## Pbcn-phase HfO₂ with Ce substituting 12.5% of the cations, clamped to the polar phase's (001) plane at -2% biaxial strain, in its own lowest orientation, one quasi-random Hf28Ce4O64 cell
r2SCAN+rVV10 results
mean Bader net atomic charge on cerium: 2.43 e
mean Bader net atomic charge on hafnium: 2.73 e
mean Bader net atomic charge on oxygen: -1.35 e